Calculated properties

[r2SCAN] AgPdF6 in Cc: mean Bader charge (Ag) = 1.36 e, mean Bader charge (Pd) = 1.90 e, mean Bader charge (F) = -0.54 e